DFT results

Q: What does r²SCAN give for Au2AgInSn4 (P2/m) (on the lattice of Au2CuInSn4)?
A: The theoretical bandgap energy is 0.00 eV.

Task: estimate the r²SCAN result for niobium pentoxide (Nb₂O₅) (Pbam, orthorhombic) (biaxial ε∥ = +1.5%, (001) plane).
Answer: strain energy per atom 2.717 meV/atom and mean in-plane stress σ∥ (positive = tensile) 1.765 GPa